## wurtzite gallium mononitride, complex formed by a Ga vacancy defect and an Al-for-Ga substitution, in the lowest form on its migration path
DFT (r2SCAN) results
remark: a rival form or path lies close; not checked against measurements
minimum eigenvalue of the elastic dipole tensor P(q = -3), electron chemical potential at the VBM (positive for a defect that expands the host): 0.5 eV
intermediate principal component of the defect elastic dipole in charge state -3, Fermi energy at the valence-band maximum, positive for a defect that expands the host: 0.7 eV
highest principal component of the elastic dipole tensor, P$_{max}$ (charge state -3, Fermi level at the valence band maximum, positive for expansion of the host): 7.1 eV

## alpha-aluminium oxide (space group R-3c), complex formed by an Al vacancy defect and a F-for-O substitution, in its lowest form at each charge
hybrid DFT (HSE06) results
remark: not checked against measurements
minimum eigenvalue of the elastic dipole tensor P(q = -2), electron chemical potential at the VBM (positive for a defect that expands the host): 1.8 eV
intermediate principal component of the defect elastic dipole in charge state -2, Fermi energy at the valence-band maximum, positive for a defect that expands the host: 10.1 eV
highest principal component of the elastic dipole tensor, P$_{max}$ (charge state -2, Fermi level at the valence band maximum, positive for expansion of the host): 11.6 eV